Computed values

Calculations on the [Sn(C3H3O4)(H2O)3]⁺ cation in water (distorted seesaw, singlet, ligand bound by 1 carboxyl O, protonated at carboxyl O; ligand, in any protonation state: malonate) with B3LYP-D4/C-PCM with no outer waters yield a d(Sn–O_carboxyl) of 2.276 Å, a shortest Sn–Ow bond distance of 2.280 Å and a longest Sn–O(H2O) bond of 2.572 Å.